Simulation summary

Q: What does DFT (r2SCAN) give for a manganese dopant on a titanium site in Ir₃TiCa₂ (P6₃/mmc, no. 194) (1 in every 6 substituted) (remark: doubtful)?
A: The substitutional energy is 0.9 eV.

Task: estimate the vdW-DF-C09 result for Mg substituting for Ca (16-fold site) in Ca3Pt2Ga9 (C2/m) (1 in 6) (remark: doubtful: it includes the strain energy of another functional's geometry).
Answer: substitutional energy 1.9 eV

Q: What does MACE-MPA-0 (machine-learned potential) give for Sn substituting for Al in Ta2AlC MAX phase (P63/mmc) (1 in 8)?
A: The substitutional energy is 0.9 eV.

Q: What does r²SCAN+SOC give for a potassium dopant on a strontium site in Ca₄Sr₄Ba (I4/mmm, no. 139) (1 in every 12 substituted) (remark: doubtful: it includes the strain energy of another functional's geometry)?
A: The substitutional energy is 0.5 eV.

Q: What does MACE-MPA-0 (machine-learned potential) give for As substituting for Ge in Y8GaGe3Te4 (R-3m) (1 in 6)?
A: The substitutional energy is -1.5 eV.

Task: estimate the LAK result for a chlorine dopant on a tin site in antiperovskite SnCa₃O (1 in every 7 substituted) (remark: doubtful: it includes the strain energy of another functional's geometry).
Answer: substitutional energy 1.3 eV

Task: estimate the hybrid DFT (HSE06) result for a titanium dopant on an aluminum site (site 2 of 2) in AlIn₃As₄ (Cm, no. 8) (1 in every 6 substituted).
Answer: substitutional energy 0.3 eV

Task: estimate the r²SCAN+rVV10 result for a manganese dopant on a hafnium site (site 2 of 2) in Ru₄TaHf₃ (P4/mmm, no. 123) (1 in every 12 substituted) (remark: doubtful: it includes the strain energy of another functional's geometry).
Answer: substitutional energy 0.5 eV

Task: estimate the PET-OMat-S (machine-learned potential) result for a zirconium dopant on a titanium site in Ti₂HfB₄ (Immm, no. 71) (1 in every 10 substituted).
Answer: substitutional energy 0.6 eV

Task: estimate the DFT-PBEsol result for N substituting for O (next to 1 Ga) in Ca2MnGaO5 (Cm) (1 in 20).
Answer: substitutional energy 3.3 eV

Task: estimate the rSCAN result for a magnesium dopant on an aluminum site (site 4 of 6) in Al₃AsSb₂ (Pm, no. 6) (1 in every 12 substituted) (remark: doubtful: it includes the strain energy of another functional's geometry).
Answer: substitutional energy 0.3 eV

Task: estimate the hybrid DFT (HSE06) result for an indium dopant on a scandium site (site 2 of 3) in Sc₃Se₂ (Pnma, no. 62) (1 in every 24 substituted) (remark: doubtful: it includes the strain energy of another functional's geometry).
Answer: substitutional energy 1.7 eV

Task: estimate the DFT (r2SCAN) result for Sr substituting for Eu in EuNiSi2 (Cmcm) (1 in 8) (remark: not the ground state).
Answer: substitutional energy 0.8 eV

Task: estimate the PET-OMat-S (machine-learned potential) result for a lead dopant on a gold site in BiAuCa (Cmc2₁, no. 36) (1 in every 8 substituted).
Answer: substitutional energy 1.5 eV

Task: estimate the MACE-MPA-0+D3(BJ) (machine-learned potential) result for a tellurium dopant on a sulfur site (site 2 of 3) in Al₂Ga₆Se₅S₃ (P3m1, no. 156) (1 in every 9 substituted).
Answer: substitutional energy 0.7 eV

Task: estimate the r²SCAN+D3(BJ) result for a lanthanum dopant on a strontium site (6-fold site) in Ga₂Sr₃As₄ (C2/c, no. 15) (1 in every 12 substituted).
Answer: substitutional energy 0.4 eV

Task: estimate the hybrid DFT (HSE06) result for an antimony dopant on a titanium site in Ti₄O₅ (I4/m, no. 87) (1 in every 16 substituted).
Answer: substitutional energy 5.0 eV

Q: What does DFT-PBEsol give for an yttrium dopant on a barium site (9-fold site) in Hf₂Ba₃O₇ (I4/mmm, no. 139) (1 in every 6 substituted) (remark: doubtful)?
A: The substitutional energy is 1.0 eV.

Task: estimate the r²SCAN+D3(BJ)-ATM+SOC result for Mo substituting for Hf in HfTiAg2 (P4mm) (1 in 8) (remark: doubtful: it includes the strain energy of another functional's geometry).
Answer: substitutional energy 1.4 eV

Task: estimate the hybrid DFT (HSE06) result for C substituting for As in zinc-blende InAs (F-43m) (1 in 16) (remark: doubtful: it includes the strain energy of another functional's geometry).
Answer: substitutional energy 3.8 eV

Q: What does r²SCAN+D3(BJ) give for a phosphorus dopant on a tellurium site (site 2 of 3) in Sb₄Se₃Te₃ (Cm, no. 8) (1 in every 9 substituted)?
A: The substitutional energy is 1.0 eV.

Q: What does r²SCAN+rVV10 give for a lead dopant on a magnesium site in MgCa₃N (Pm3̄m, no. 221) (1 in every 8 substituted)?
A: The substitutional energy is -2.2 eV.

Task: estimate the DFT (r2SCAN) result for a palladium dopant on a platinum site (next to 5 Pt, 8 Sc and 1 Zn) in ZnPt₄Sc₅ (P4/mmm, no. 123) (1 in every 16 substituted).
Answer: substitutional energy 0.7 eV

Task: estimate the DFT-PBEsol result for a tin dopant on an arsenic site in La₂AsSe (I4₁/amd, no. 141) (1 in every 8 substituted).
Answer: substitutional energy 1.9 eV

Task: estimate the MACE-MPA-0 (machine-learned potential) result for a beryllium dopant on an aluminum site in Al₂CuO₄ (I4₁/amd, no. 141) (1 in every 8 substituted).
Answer: substitutional energy 3.3 eV

Q: What does AM05 give for a selenium dopant on a chlorine site (site 2 of 4) in AgCl (R3m, no. 160) (1 in every 16 substituted) (remark: doubtful: it includes the strain energy of another functional's geometry)?
A: The substitutional energy is 1.5 eV.

Task: estimate the r²SCAN+rVV10 result for a calcium dopant on a magnesium site (next to 12 Mg) in AuMg₇ (Fm3̄m, no. 225) (1 in every 56 substituted) (remark: doubtful: it includes the strain energy of another functional's geometry).
Answer: substitutional energy 0.7 eV

Q: What does WC give for a zinc dopant on an indium site in InAgSe₂ (R3̄m, no. 166) (1 in every 7 substituted) (remark: doubtful: it includes the strain energy of another functional's geometry)?
A: The substitutional energy is 0.6 eV.

Q: What does vdW-DF2 give for an iridium dopant on an antimony site (5-fold site) in Sb₂AsS₂ (C2/m, no. 12) (1 in every 12 substituted) (remark: doubtful: it includes the strain energy of another functional's geometry)?
A: The substitutional energy is 0.6 eV.

Task: estimate the DFT (LDA) result for a tungsten dopant on a tantalum site in D022 Al₃Ta (1 in every 9 substituted) (remark: doubtful: it includes the strain energy of another functional's geometry).
Answer: substitutional energy 0.8 eV

Task: estimate the hybrid DFT (HSE06) result for B substituting for Zn in CdHg2ZnTe4 (P-42m) (1 in 4) (remark: doubtful: it includes the strain energy of another functional's geometry).
Answer: substitutional energy 3.4 eV

Q: What does DFT (LDA) give for an oxygen dopant on a nitrogen site (next to 2 Ga and 2 In) in Ga₄InN₅ (Imm2, no. 44) (1 in every 15 substituted) (remark: doubtful: it includes the strain energy of another functional's geometry)?
A: The substitutional energy is -1.4 eV.